MnFeO₄ (Imma)
functional: HSE06
site magnetic moment (max.): 2.63 Bohr magnetons
saturation magnetization: 0.00 T
energy of the lowest non-ferromagnetic order relative to the ferromagnetic state: -6 meV per magnetic atom

Sc2CdGa (Fm-3m)
functional: r2SCAN
remark: the magnetic order is undecided
site magnetic moment (max.): 0.10 Bohr magnetons
saturation magnetization: 0.04 T
spin polarization ratio at the Fermi energy (absolute value): 6 %
energy of the lowest non-ferromagnetic order relative to the ferromagnetic state: 0.6 meV per magnetic atom

KRh(PO₄)₂ (C2/m)
functional: r2SCAN linear response
width of the magnon spectrum calculated by linear response: 44 meV
paramagnetic Curie temperature θp from linear-response theory: -122 K
spin-wave speed c from linear-response exchange parameters: 33.6 km s⁻¹

K₂Mn₃Br₈ (R3̄m)
functional: r2SCAN+U+rVV10
heat of formation: -1.47 eV/atom

SrAs (P6̄2m)
functional: HSEsol
atomic volume: 30.0 Å³ per atom

NaPd₂AlO₆ (Cmcm)
functional: r2SCAN+rVV10
calculated band gap Eg: 2.28 eV

RbMnF₅ (P4/mmm)
functional: a learned potential, on a structure that the potential relaxed and DFT didn't
volume after relaxation with a machine-learning interatomic potential instead of DFT: 16.28 Å³ per atom
ΔEf with both energy and relaxation from an ML potential instead of DFT: -2.632 eV/atom
MLIP energy above competing phases (MLIP-relaxed structure, no DFT relaxation): 60 meV atom⁻¹

Ca₂ZrGeN₄ (I4̄)
functional: r2SCAN
atomic volume: 14.8 Å³ per atom

ThCoSi₂ (Cmcm)
functional: r2SCAN
incompressibility: 148 GPa

Ni₂CrO₅ (I4₁/amd)
functional: r2SCAN+U+rVV10
net magnetic moment μ: 0.00 μ_B/atom

RbTlAlF₅ (P6̄m2)
functional: r2SCAN
calculated minimum direct band gap: 5.13 eV

MoSi₂O₅(AsO₄) (Ccc2)
functional: HSE06
net magnetic moment μ: 0.00 μ_B/atom

ScWO₄ (Pmc2₁)
functional: r2SCAN+U
remark: the magnetic order is undecided
net magnetic moment μ: 0.17 μ_B/atom

LiBaScP₂ (I4̄m2)
functional: HSEsol
calculated band gap Eg: 1.28 eV

CsMoBr₃ (C2/c)
functional: r2SCAN+U
atomic volume: 36.1 Å³ per atom

rock-salt EuTe
functional: PBE
ρ: 6.64 g/cm^3
signed distance to the hull of all other phases (positive above): -376 meV atom⁻¹
E_coh: 3.87 eV/atom
electronic density of states at the Fermi level N(EF): 0.31 per eV per atom
measured: density 6.48 g/cm³

NaIrIn₄ (Cmme), no spin
functional: r2SCAN
atomic volume: 23.9 Å³ per atom

NiFeAlO4 (Imma)
functional: PBE
heat of formation: -1.74 eV/atom

PtPoO₄ (Pnna)
functional: r2SCAN+rVV10
ρ: 10.51 g/cm^3
signed distance to the hull of all other phases (positive above): 45 meV atom⁻¹
E_coh: 4.20 eV/atom

LiAgS (P4/nmm)
functional: r2SCAN
ρ: 4.66 g/cm^3
E_coh: 3.26 eV/atom

Tl2OsBr6 (I4/mmm)
functional: r2SCAN+rVV10
heat of formation: -0.60 eV/atom

NaBeSb (P6₃/mmc)
functional: HSE06
calculated band gap Eg: 1.45 eV

Sr₃Mn₃Mo₂O₁₂ (P1)
functional: r2SCAN+U
atomic volume: 12.4 Å³ per atom

NaNiF₃ (Pm3̄m)
functional: r2SCAN+rVV10
net magnetic moment μ: 0.00 μ_B/atom
measured: NaNiF3 (phase not stated): saturation moment per atom 0.0118 μB (in a saturating field, 77 K, weak ferromagnetic moment of canted antiferromagnet)